Calculated properties

Crystal  Space group  Case  Functional  Result
cubic SnNi4SiO8  F-43m, #216  at a pressure of 2 GPa  HSE06  calculated band-gap energy 3.49 eV
orthorhombic Bi2La3Se  Immm, #71  -  GGA-PBEsol  Debye temperature Θ_D from the average sound velocity 207.9 K